Calculated properties

MgO [Fm-3m], Ga on Mg's site next to N on O's site, charge 0 by DFT (r2SCAN) → Bader charge of Mg (mean over 4 atoms 2.3 Å from the defect's centre) 1.67 e, Bader charge of O (mean over 4 atoms 2.4 Å from the defect's centre) -1.61 e, Bader charge of O (one atom 3.1 Å from the defect's centre) -1.60 e, Bader charge of Mg (one atom 3.1 Å from the defect's centre) 1.67 e, Bader charge of Mg (mean over 4 atoms 3.2 Å from the defect's centre) 1.67 e
zinc-blende GaAs [F-43m], Mg on Ga's site next to a vacancy of As, charge 0, atom: Mg with 3 As at 2.60 to 2.64 Å and 1 Ga at 3.15 Å, part of the defect by DFT (r2SCAN) → Bader charge of Mg (ground state) 1.48 e
TiSi₂ [Cmcm], Mg atom occupying a Si lattice site, most favorable crystallographically distinct site by DFT (r2SCAN) → Bader charge of Mg 1.54 e, magnetic moment of Mg 0 μB, relaxation volume 5.8 Å³, shortest Mg-Si distance 2.57 Å, shortest Mg-Ti distance 2.75 Å
4H-SiC [P6₃mc], complex formed by a Mg atom occupying a Si lattice site and a S atom occupying a C lattice site, 4H polytype, charge 0, on the Si site with 4 C at 1.88 to 1.89 Å and the C site with 4 Si at 1.89 Å, atom: Mg with 4 C at 2.03 to 2.60 Å and 1 S at 2.34 Å, part of the defect by DFT (r2SCAN) → Bader charge of Mg (ground state) 1.56 e
Ru2Al3 [I4/mmm], Mg migration by the vacancy mechanism, on Al's site, paired with a vacancy of Al by DFT (r2SCAN) → Bader charge of Mg (in the lowest state) 1.59 e, magnetic moment of Mg (in the lowest state) 0 μB, relaxation volume (in the lowest state) -3.2 Å³, shortest Mg-Ru distance (in the lowest state) 2.61 Å, shortest Mg-Al distance (in the lowest state) 2.68 Å
tetragonal SrTiO3 [I4/mcm], Al on Ti's site next to Mg on Ti's site, charge -1, atom: Mg with 5 O at 1.97 to 2.02 Å, part of the defect by DFT (r2SCAN) → Bader charge of Mg (ground state) 1.67 e
TiTaN₂ [I4₁/amd], Mg atom occupying a Ti lattice site, ordered phase of the alloy by DFT (r2SCAN) → Bader charge of Mg 1.73 e, magnetic moment of Mg 0 μB, relaxation volume 0.7 Å³, shortest Mg-N distance 2.13 Å